Computed values

Fe3Co3Ni2 (Immm) was studied in r²SCAN, where its V/N equals 11.2 A^3/atom.

Within r²SCAN, monoclinic NaAsP₂O₈ (No. 12) is found to have a V/N of 11.7 A^3/atom.